Calculated properties

| Formula | System | Method | Length of the Si-Cl bond before it breaks [Å] |
|---|---|---|---|
| 4H-SiC(0001) with all other sites capped by H | reaction Cl* → Cl(g) (desorption of a radical) at a surface Si atom, H on an adjacent Si, 0.98 nm² surface cell | r2SCAN+rVV10 | 2.07 |